{"formula": "CaY2Ru(110) surface", "sg": "P4/mmm", "case": "film thickness 7.2 Å", "xc": "HISS", "remark": "doubtful: it includes the strain energy of another functional's geometry", "surface energy σ [J/m²]": 1.1}
{"formula": "Ti3MoC3(001) surface", "sg": "Cmcm", "case": "film thickness 10.7 Å", "xc": "PET-OMAD-S (machine-learned potential)", "surface energy σ [J/m²]": 2.0}
{"formula": "Hf4NiSn(101) surface", "sg": "P4/mcc", "case": "film thickness 6.3 Å", "xc": "vdW-DF3-opt2", "remark": "doubtful: it includes the strain energy of another functional's geometry", "surface energy σ [J/m²]": 1.8}
{"formula": "monoclinic Sr2ScSbO6(010) surface", "case": "film thickness 5.7 Å", "xc": "r²SCAN", "surface energy σ [J/m²]": 1.4}
{"formula": "TiTaWAl", "sg": "P4mm", "case": "(110) surface, 9.2 Å film", "xc": "optB88-vdW", "remark": "doubtful: it includes the strain energy of another functional's geometry", "surface energy σ [J/m²]": 2.3}
{"formula": "discandium trisulfide(010) surface", "sg": "C2/c", "case": "film thickness 10.8 Å", "xc": "WC", "remark": "doubtful: it includes the strain energy of another functional's geometry", "surface energy σ [J/m²]": 0.5}
{"formula": "OsTe2", "sg": "Pnnm", "case": "(100) surface, 15.8 Å film", "xc": "r²SCAN", "surface energy σ [J/m²]": 1.7}
{"formula": "Au2In(101) surface", "sg": "I4/mcm", "case": "film thickness 6.8 Å", "xc": "GGA-PBEsol", "surface energy σ [J/m²]": 0.8}